Formula & Space group & Method & Result \\
\hline
trigonal palladium gold tin antimonide PdAuSnSb & P3m1 & DFT (r2SCAN) & elastic constant C13 69.59 GPa; elastic constant C33 175.9 GPa; elastic constant C44 30.59 GPa; Drude plasma energy (mean over directions) 6.444 eV; Drude plasma energy (in the basal plane) 6.859 eV; Drude plasma energy (along c) 5.520 eV \\
HfNbC2 & P4/mmm & DFT (PBEsol) & elastic constant C13 119.0 GPa; elastic constant C33 632.3 GPa; elastic constant C44 181.1 GPa; Poisson's ratio (Hill average) 0.210; longitudinal speed of sound in a polycrystal 7.294 km/s; transverse speed of sound in a polycrystal 4.420 km/s \\